| crystal | symmetry | case | functional | remark | result |
|---|---|---|---|---|---|
| CsCl-type PdMn | - | -2% biaxial strain in the (110) plane | r²SCAN+rVV10 | not the ground state; doubtful | mean Fermi speed 6.001 10⁵ m/s |
| NaGeCl3 | R3c | - | r²SCAN+D3(BJ)-ATM | without LO-TO splitting | highest phonon wavenumber at q = 0 (without LO–TO splitting) 300 cm-1 |
| Na3Ag3Sb2 | R-3m | +2% uniaxial strain along [0001] | vdW-DF2 | - | volume 28.7 Å^3/atom |
| VZrSi | P4/nmm | - | DFT (LDA) | doubtful: it includes the strain energy of another functional's geometry | E_f -0.80 eV per atom |
| RhHgF6 | R-3 | - | DFT-r2SCAN | without LO-TO splitting | highest phonon wavenumber at q = 0 (without LO–TO splitting) 584 cm-1 |
| Ni2PdHfGe2 | P4mm | +1% biaxial strain in the (001) plane | DFT-PBEsol | - | volume 14.5 Å^3/atom |
| Rh2LaSi2N | I4/mmm | - | DFT-r2SCAN | - | lattice constant a 4.027 Å; unit-cell parameter c 11.73 Å; crystallographic density Dx 7.244 g/cm^3; average distance from each atom to its closest neighbor 2.121 Å; shortest La–neighbor distance in the first coordination shell 2.848 Å; largest La–ligand distance in the first coordination shell 2.848 Å |
| YHfPt4Zn2 | P-6m2 | - | DFT-PBEsol | without LO-TO splitting | highest phonon wavenumber at q = 0 (without LO–TO splitting) 216 cm-1 |
| TiLi2F6 | P-31m | on the lattice of Li2HfF6 | DFT-r2SCAN | - | average distance from each atom to its closest neighbor 1.934 Å; mean distance between the titanium site and the 6 closest atoms 1.896 Å |
| Hf2AlC | R3m | on the lattice of Hf2GaC | DFT-PBEsol | - | calculated electronic band gap 0.00 eV |
| Au | - | +1.5% biaxial strain in the (111) plane | r²SCAN+rVV10 | - | ρλ perpendicular to the c-axis 8.555 10⁻¹⁶ Ω m²; bulk resistivity × MFP, c direction 8.433 10⁻¹⁶ Ω m²; mean biaxial stress (tension positive) 1.420 GPa |
| ErSr3Mg8 | P-4m2 | - | DFT-r2SCAN | - | spin polarization near EF -16.58 %; maximum local spin moment 2.640 μB; enthalpy of mixing ΔH_mix from the Fd-3m end members Mg2Sr and Mg2Er 13.56 meV/atom |